Compound, Symmetry, Method, Computed E_g^dir [eV], measured
SnO2 (stannic oxide), "Fd-3m, no. 227", WC, 2.018, SnO2 (P42/mnm): band gap 3.6 eV (bulk)